Calculated properties

Task: estimate the r²SCAN on HSE06 geometries result for a defect pair of substitutional Au and an interstitial Cr atom in diamond cubic silicon (Fd-3m) (charge +1, spin 1, about C3v symmetry, nucleus: Cr with 9 Si at 2.49 to 2.77 Å and 1 Au at 2.59 Å, part of the defect and with the most spin) (remark: transition-metal guests' couplings missed their lab check; may be spin-contaminated; the orbital term is left out, and may be large; in a test radical the isotropic part was over 25% off the all-electron value).
Answer: ⁵³Cr isotropic HFCC a_iso 18.7 MHz and chromium-53 anisotropic hyperfine coupling T (A∥ = a_iso + 2T) 2.86 MHz